DFT results

Within r2SCAN, Ga2Ti6C (Fm-3m, cubic) (plane: (0 0 1), along: 1 0 0) is found to have an ideal shear strength of the (001) planes along a of 14.74 GPa and a shear strain at the peak stress of 20 %.